Simulation summary

Within ωB97M-V without VV10//ωB97X-D3(BJ), gaseous SbMe2(NHMe) (name: dimethyl(methylamido)antimony) is found to have a dipole moment of 0.85 D. gaseous AsCl2(SMe) was studied in PBE0-D3(BJ), where its dipole moment equals 1.32 D, its HOMO energy equals -7.55 eV, its calculated HOMO-LUMO gap equals 5.67 eV, its zero-point energy equals 110.2 kJ/mol, its standard entropy at 298 K equals 377 J/(mol K) and its harmonic wavenumber of the strongest infrared band equals 372 cm-1. gaseous Hf(OSi(OSiH3)2(cyclo[CHCHCHCHCH]))CpCl2 was studied in ωB97X-D3(BJ), where its dipole moment equals 3.45 D. the isolated neutral O–Lu diatomic system (lowest electronic state found, positive when Lu carries the partial positive charge) was studied in scalar-relativistic r2SCAN, where its dipole moment (0.2 Å apart) equals 1.00 D, its dipole moment (0.25 Å apart) equals 1.07 D, its dipole moment (0.3 Å apart) equals 0.84 D, its dipole moment (0.35 Å apart) equals -0.26 D, its dipole moment (0.4 Å apart) equals -1.54 D and its dipole moment (0.45 Å apart) equals -1.07 D. gaseous Pd(PF3)3 (name: tris(trifluorophosphine)palladium) was studied in ωB97M-V without VV10//ωB97X-D3(BJ), where its dipole moment equals 0.06 D. Within PBE0-D3(BJ), gaseous MoOCl4 is found to have a dipole moment of 0.14 D, a HOMO energy of -8.86 eV, a calculated HOMO-LUMO gap of 3.27 eV, a zero-point energy of 23.4 kJ/mol, a standard entropy at 298 K of 379 J/(mol K) and a harmonic wavenumber of the strongest infrared band of 414 cm-1. Within ωB97X-D3(BJ), gaseous RhHF5 (remark: a species has a lower, rearranged form) is found to have a dipole moment of 2.24 D. Within ωB97M-V without VV10//ωB97X-D3(BJ), gaseous Ir(PF3)2 (name: bis(trifluorophosphine)iridium) is found to have a dipole moment of 2.69 D. gaseous WO(OiPr)4 was studied in PBE0-D3(BJ), where its dipole moment equals 2.52 D, its HOMO energy equals -7.79 eV, its calculated HOMO-LUMO gap equals 5.91 eV, its zero-point energy equals 1041.2 kJ/mol, its standard entropy at 298 K equals 706 J/(mol K) and its harmonic wavenumber of the strongest infrared band equals 1021 cm-1. gaseous NbFCl4 was studied in PBE0-D3(BJ), where its dipole moment equals 0.16 D, its HOMO energy equals -9.34 eV, its calculated HOMO-LUMO gap equals 5.35 eV, its zero-point energy equals 19.9 kJ/mol, its standard entropy at 298 K equals 391 J/(mol K) and its harmonic wavenumber of the strongest infrared band equals 442 cm-1. gaseous TaO(OMe)3 (name: trimethoxooxotantalum) was studied in ωB97M-V without VV10//ωB97X-D3(BJ), where its dipole moment equals 1.13 D. the isolated neutral C–S diatomic system (lowest electronic state found, positive when S carries the partial positive charge) was studied in scalar-relativistic r2SCAN, where its dipole moment (0.35 Å apart) equals -3.31 D, its dipole moment (0.4 Å apart) equals -3.23 D, its dipole moment (0.45 Å apart) equals -3.11 D, its dipole moment (0.5 Å apart) equals -2.97 D, its dipole moment (0.6 Å apart) equals -2.69 D and its dipole moment (0.7 Å apart) equals -0.06 D. gaseous NiCl2(NCMe) (NCMe: acetonitrile) was studied in PBE0-D3(BJ), where its dipole moment equals 8.79 D, its HOMO energy equals -7.55 eV, its calculated HOMO-LUMO gap equals 4.30 eV, its zero-point energy equals 129.2 kJ/mol, its standard entropy at 298 K equals 427 J/(mol K) and its harmonic wavenumber of the strongest infrared band equals 454 cm-1. gaseous Nb(NtBu)Cl3 (name: (tert-butylimido)trichloroniobium) was studied in ωB97M-V without VV10//ωB97X-D3(BJ), where its dipole moment equals 3.02 D. Within ωB97M-V without VV10//ωB97X-D3(BJ), gaseous InH (name: indium monohydride) is found to have a dipole moment of 0.79 D. Within PBE0-D3(BJ), gaseous MoCl5(SMe) is found to have a dipole moment of 3.48 D, a HOMO energy of -7.89 eV, a calculated HOMO-LUMO gap of 2.59 eV, a zero-point energy of 120.0 kJ/mol, a standard entropy at 298 K of 488 J/(mol K) and a harmonic wavenumber of the strongest infrared band of 383 cm-1. gaseous TeOF2 (name: difluorooxotellurium) was studied in ωB97M-V without VV10//ωB97X-D3(BJ), where its dipole moment equals 4.06 D. Within ωB97X-D3(BJ), gaseous WH(HCOO)Cp2 is found to have a dipole moment of 3.75 D. gaseous SiCl2(CO) (name: carbonyldichlorosilicon) was studied in ωB97M-V without VV10//ωB97X-D3(BJ), where its dipole moment equals 1.82 D. gaseous ReO3(OtBu) was studied in PBE0-D3(BJ), where its dipole moment equals 5.13 D, its HOMO energy equals -9.26 eV, its calculated HOMO-LUMO gap equals 6.83 eV, its zero-point energy equals 357.1 kJ/mol, its standard entropy at 298 K equals 439 J/(mol K) and its harmonic wavenumber of the strongest infrared band equals 959 cm-1. gaseous TeO3 (name: tellurium trioxide) was studied in ωB97M-V without VV10//ωB97X-D3(BJ), where its dipole moment equals 0.01 D. Within ωB97X-D3(BJ), gaseous TiClF3 is found to have a dipole moment of 0.09 D. gaseous Ga2(tBu)4(C2H6NO)2 (C2H6NO has SMILES CN(C)[O-]) (from the crystal with space group P-1, 2 formula units per primitive cell) was studied in rev-vdW-DF2, where its dipole moment equals 1.91 D, its mean Ga-O bond length equals 1.996 Å, its mean Ga-C bond length equals 2.044 Å and its mean Ga-N bond length equals 2.160 Å. gaseous CuH(CH3)Cl was studied in ωB97X-D3(BJ) (remark: a species has a lower, rearranged form), where its dipole moment equals 4.50 D. gaseous InI3 was studied in PBE0-D3(BJ), where its dipole moment equals 0.01 D, its HOMO energy equals -7.87 eV, its calculated HOMO-LUMO gap equals 4.87 eV, its zero-point energy equals 4.6 kJ/mol, its standard entropy at 298 K equals 384 J/(mol K) and its harmonic wavenumber of the strongest infrared band equals 230 cm-1. gaseous GaClI (name: chloroiodogallium) was studied in ωB97M-V without VV10//ωB97X-D3(BJ), where its dipole moment equals 1.62 D. Within PBE0-D3(BJ), gaseous Mg(OAc)2 is found to have a dipole moment of 0.04 D, a HOMO energy of -8.55 eV, a calculated HOMO-LUMO gap of 8.18 eV, a zero-point energy of 271.6 kJ/mol, a standard entropy at 298 K of 412 J/(mol K) and a harmonic wavenumber of the strongest infrared band of 1588 cm-1. gaseous [CaCl2]2 was studied in PBE0-D3(BJ), where its dipole moment equals 11.10 D, its HOMO energy equals -7.57 eV, its calculated HOMO-LUMO gap equals 5.31 eV, its zero-point energy equals 13.8 kJ/mol, its standard entropy at 298 K equals 416 J/(mol K) and its harmonic wavenumber of the strongest infrared band equals 303 cm-1. Within PBE0-D3(BJ), gaseous Cu(acac)(NMe3) (acac: acetylacetonato) is found to have a dipole moment of 3.40 D, a HOMO energy of -4.92 eV, a calculated HOMO-LUMO gap of 4.48 eV, a zero-point energy of 618.7 kJ/mol, a standard entropy at 298 K of 518 J/(mol K) and a harmonic wavenumber of the strongest infrared band of 1662 cm-1. gaseous CuCp was studied in ωB97X-D3(BJ), where its dipole moment equals 2.80 D. Within scalar-relativistic r2SCAN, an isolated pair of neutral Mg and Sn atoms (lowest electronic state found, positive if the Sn end is positive) is found to have a dipole moment (0.5 Å apart) of 1.65 D, a dipole moment (0.6 Å apart) of 2.10 D, a dipole moment (0.7 Å apart) of 0.86 D, a dipole moment (0.8 Å apart) of 0.53 D, a dipole moment (0.9 Å apart) of -0.64 D and a dipole moment (1 Å apart) of -0.73 D. gaseous Co(allyl) (name: (allyl)cobalt) was studied in ωB97M-V without VV10//ωB97X-D3(BJ), where its dipole moment equals 2.71 D.